Calculated properties

trigonal SrPb₂Se₃ [P3̄m1, trigonal] by DFT (PBEsol) -> CBM effective mass 0.17 m0
orthorhombic ZnAl₂O₄ [Cmcm, orthorhombic] by r2SCAN meta-GGA -> CBM effective mass 0.35 m0
trigonal Ga₂Al₄P₃As₃ [P3m1, trigonal] by r²SCAN+D4 -> CBM effective mass 0.30 m0
tetragonal GaB₂N₂P [I4̄m2, tetragonal] by TM (remark: doubtful) -> CBM effective mass 0.40 m0